Ta5Ga2C3 (R-3m)
functional: r²SCAN
unscreened Drude plasma energy: 3.30 eV
minimum unscreened ħω_p over polarizations: 1.62 eV
ħω of the lowest plasmon: 22.19 eV
solar absorptance of an opaque sample: 44 %
T_lum (film thickness 10 nm): 16 %
spectral extent of optical hyperbolicity: 0.00 eV

Sc2MnInC (P4/mmm)
functional: r²SCAN
400–700 nm absorption cross section per volume of a sphere in water in the small-particle limit: 14 μm²/μm³
700–1350 nm absorption cross section per volume of a sphere in water in the small-particle limit: 5.8 μm²/μm³

YAlCO (R-3m, #166)
functional: r2SCAN shifted to the HSE06 gap
n(E ⊥ c) at 589 nm: 3.33
c-axis refractive index at 589 nm: 2.88

Ge2IF3 (C222_1, #20)
functional: r2SCAN+rVV10 shifted to the HSE06 gap
RI (long-wavelength limit): 2.15
electronic contribution to the dielectric constant: 4.63
index of refraction n for 589 nm light: 2.26
Δn(λ → ∞): 0.108
birefringence value (Δn) at λ = 589 nm: 0.148
Abbe's number: 14

MgV2O4 (P1, #1)
functional: r2SCAN+U
average Mg Bader charge: 1.75 e
average V Bader charge: 1.93 e
average O Bader charge: -1.40 e

Li2Np2VS6 (C2/m, #12)
functional: r²SCAN
magnetic moment: 0.8 μ_B/atom

CaPd2SbH (Cmcm)
functional: r²SCAN
mean imaginary dielectric constant ε₂ due to interband transitions at wavelengths of 800 to 2500 nm: 14

antifluorite K2PtCl6 (Fm-3m, #225)
functional: r2SCAN+rVV10
calculated smallest direct gap: 1.95 eV
calculated band gap in the presence of spin-orbit coupling: 1.82 eV

ZrTi3Sb4 (R3)
functional: r²SCAN
incompressibility: 109 GPa

PbYCuTe3 (Cmcm, #63)
functional: r2SCAN+rVV10
dNN(Cu–Te): 2.63 angstrom
dNN(Y–Te): 3.04 angstrom
dNN(Pb–Te): 3.27 angstrom

LiSi2B (P4_2/nmc, #137)
functional: r²SCAN
modulus of elasticity in shear: 92.7 GPa
E: 216 GPa
Poisson's ratio ν: 0.17
density: 2.39 g cm⁻³
bulk modulus (K): 109 GPa
universal anisotropy index (5G_V/GR + KV/KR − 6): 0.11

HfRhGe2 (Pbam, #55)
functional: r²SCAN
Hf 5d orbital occupancy per atom: 3.2
occupied Hf 5d band center relative to the Fermi level: -2.94 eV
Rh 4d orbital occupancy per atom: 8.3
occupied Rh 4d band center relative to the Fermi level: -3.36 eV
Ge 4s orbital occupancy per atom: 1.3
occupied Ge 4s band center relative to the Fermi level: -9.44 eV